With DFT-r2SCAN, we obtain for rhombohedral Co$_{3}$IrTi$_{4}$ in R$\bar{3}$m, No. 166 a colour CIELAB (L*) of 76, a colour CIELAB (a*) of -1, a colour CIELAB (b*) of -4 and a colour CIELAB (C*) of 4.
With DFT-r2SCAN, we obtain for orthorhombic FeHfMn in Imma, No. 74 a colour CIELAB (L*) of 82, a colour CIELAB (a*) of -3, a colour CIELAB (b*) of 2 and a colour CIELAB (C*) of 3.
Calculations on tetragonal CoCrRh$_{2}$ in I4/mmm, No. 139 with DFT-r2SCAN yield a colour CIELAB (L*) of 85, a colour CIELAB (a*) of 0.00, a colour CIELAB (b*) of 3 and a colour CIELAB (C*) of 3.
Calculations on orthorhombic Ba$_{2}$P$_{3}$Pd$_{3}$ in Immm, No. 71 with DFT-r2SCAN yield a colour CIELAB (L*) of 66, a colour CIELAB (a*) of 2, a colour CIELAB (b*) of -1 and a colour CIELAB (C*) of 2.
Calculations on tetragonal CeIrSi$_{3}$ in I4mm, No. 107 with DFT-r2SCAN yield a colour CIELAB (L*) of 78, a colour CIELAB (a*) of 2, a colour CIELAB (b*) of 5 and a colour CIELAB (C*) of 5.
Calculations on tetragonal Cu$_{4}$Mg$_{5}$Pd in P4/mmm, No. 123 with DFT-r2SCAN yield a colour CIELAB (L*) of 91, a colour CIELAB (a*) of -3, a colour CIELAB (b*) of 3 and a colour CIELAB (C*) of 5.
With DFT-r2SCAN, we obtain for orthorhombic LiRh$_{2}$Zn$_{3}$ in Cmmm, No. 65 a colour CIELAB (L*) of 79, a colour CIELAB (a*) of -1, a colour CIELAB (b*) of 8 and a colour CIELAB (C*) of 8.
With DFT-r2SCAN, we obtain for NpOs2 in Fd-3m a colour CIELAB (L*) of 83, a colour CIELAB (a*) of 2, a colour CIELAB (b*) of 4 and a colour CIELAB (C*) of 4.
Calculations on orthorhombic Cu$_{6}$HfSc in Pmm2, No. 25 with DFT-r2SCAN yield a colour CIELAB (L*) of 76, a colour CIELAB (a*) of 2, a colour CIELAB (b*) of 3 and a colour CIELAB (C*) of 3.
Calculations on rhombohedral ordered Sc$_{2}$ZnGa$_{0.5}$Al$_{0.5}$ in R$\bar{3}$m, No. 166 with DFT-r2SCAN yield a colour CIELAB (L*) of 79, a colour CIELAB (a*) of 2, a colour CIELAB (b*) of 4 and a colour CIELAB (C*) of 4.
With DFT-r2SCAN, we obtain for monoclinic Bi$_{2}$Pd$_{8}$Sb in C2/m, No. 12 a colour CIELAB (L*) of 81, a colour CIELAB (a*) of -1, a colour CIELAB (b*) of 7 and a colour CIELAB (C*) of 7.
Calculations on orthorhombic B$_{5}$MgNi$_{12}$ in Immm, No. 71 with DFT-r2SCAN yield a colour CIELAB (L*) of 81, a colour CIELAB (a*) of 1, a colour CIELAB (b*) of 2 and a colour CIELAB (C*) of 2.
Calculations on L21 AlCrFe$_{2}$ with DFT-r2SCAN yield a colour CIELAB (L*) of 79, a colour CIELAB (a*) of 4, a colour CIELAB (b*) of -2 and a colour CIELAB (C*) of 4.
With DFT-r2SCAN, we obtain for trigonal CGaMoV in P$\bar{3}$m1, No. 164 a colour CIELAB (L*) of 75, a colour CIELAB (a*) of 1, a colour CIELAB (b*) of 0.00 and a colour CIELAB (C*) of 1.
Calculations on tetragonal In$_{2}$LaPdRh in P4/nmm, No. 129 with DFT-r2SCAN yield a colour CIELAB (L*) of 79, a colour CIELAB (a*) of -2, a colour CIELAB (b*) of 7 and a colour CIELAB (C*) of 7.
With DFT-r2SCAN, we obtain for tetragonal AuBaGaZn$_{2}$ in I4mm, No. 107 a colour CIELAB (L*) of 85, a colour CIELAB (a*) of -1, a colour CIELAB (b*) of 3 and a colour CIELAB (C*) of 3.
With DFT-r2SCAN, we obtain for orthorhombic HfPd$_{6}$Sc$_{5}$ in Immm, No. 71 a colour CIELAB (L*) of 70, a colour CIELAB (a*) of 9, a colour CIELAB (b*) of 27 and a colour CIELAB (C*) of 29.
Calculations on cubic IrNi$_{7}$ in Fm$\bar{3}$m, No. 225 with DFT-r2SCAN yield a colour CIELAB (L*) of 87, a colour CIELAB (a*) of 0.00, a colour CIELAB (b*) of -2 and a colour CIELAB (C*) of 2.
With DFT-r2SCAN, we obtain for hexagonal In$_{2}$Pt$_{2}$Zn$_{3}$ in P6$_{3}$/mmc, No. 194 a colour CIELAB (L*) of 84, a colour CIELAB (a*) of 1, a colour CIELAB (b*) of 25 and a colour CIELAB (C*) of 25.
Calculations on orthorhombic Ga$_{3}$NiZr$_{4}$ in Pmm2, No. 25 with DFT-r2SCAN yield a colour CIELAB (L*) of 73, a colour CIELAB (a*) of 1, a colour CIELAB (b*) of 3 and a colour CIELAB (C*) of 3.
With DFT-r2SCAN, we obtain for tetragonal Al$_{2}$NbZn in I$\bar{4}$m2, No. 119 a colour CIELAB (L*) of 72, a colour CIELAB (a*) of 0.00, a colour CIELAB (b*) of -2 and a colour CIELAB (C*) of 2.
With DFT-r2SCAN, we obtain for hexagonal Ir$_{3}$Si$_{2}$Y in P6/mmm, No. 191 a colour CIELAB (L*) of 83, a colour CIELAB (a*) of -1, a colour CIELAB (b*) of 7 and a colour CIELAB (C*) of 7.
Calculations on LaZrZn4 in P6/mmm with DFT-r2SCAN yield a colour CIELAB (L*) of 77, a colour CIELAB (a*) of -1, a colour CIELAB (b*) of 1 and a colour CIELAB (C*) of 2.
With DFT-r2SCAN, we obtain for orthorhombic Ag$_{2}$CaZn$_{10}$ in Fmmm, No. 69 a colour CIELAB (L*) of 89, a colour CIELAB (a*) of 1, a colour CIELAB (b*) of 3 and a colour CIELAB (C*) of 4.
With DFT-r2SCAN, we obtain for Tm2In in P63/mmc a colour CIELAB (L*) of 76, a colour CIELAB (a*) of 4, a colour CIELAB (b*) of 6 and a colour CIELAB (C*) of 7.
Calculations on hexagonal Ti$_{5}$Y in P$\bar{6}$2m, No. 189 with DFT-r2SCAN yield a colour CIELAB (L*) of 82, a colour CIELAB (a*) of -4, a colour CIELAB (b*) of 2 and a colour CIELAB (C*) of 4.
With DFT-r2SCAN, we obtain for rhombohedral AgSSe in R3m, No. 160 a colour CIELAB (L*) of 61, a colour CIELAB (a*) of 9, a colour CIELAB (b*) of 28 and a colour CIELAB (C*) of 30.
With DFT-r2SCAN, we obtain for orthorhombic C$_{3}$Ta$_{2}$Zr in Immm, No. 71 a colour CIELAB (L*) of 64, a colour CIELAB (a*) of 16, a colour CIELAB (b*) of 12 and a colour CIELAB (C*) of 19.
With DFT-r2SCAN, we obtain for Ba2Pd3As3 in Immm a colour CIELAB (L*) of 70, a colour CIELAB (a*) of -1, a colour CIELAB (b*) of 2 and a colour CIELAB (C*) of 3.
With DFT-r2SCAN, we obtain for Ti4GeN3 in P63/mmc a colour CIELAB (L*) of 87, a colour CIELAB (a*) of -5, a colour CIELAB (b*) of 12 and a colour CIELAB (C*) of 13.
Calculations on rhombohedral BInNb$_{2}$ in R$\bar{3}$m, No. 166 with DFT-r2SCAN yield a colour CIELAB (L*) of 76, a colour CIELAB (a*) of 1, a colour CIELAB (b*) of -1 and a colour CIELAB (C*) of 2.
Calculations on Mg2CuSi in Amm2 with DFT-r2SCAN yield a colour CIELAB (L*) of 84, a colour CIELAB (a*) of -2, a colour CIELAB (b*) of -4 and a colour CIELAB (C*) of 4.